Simulation summary

With DFT-PBEsol, we obtain for Ru4CoIr7 (C2) (uniaxial [010] strain of -2.4%) an atomic volume of 13 Å³ per atom.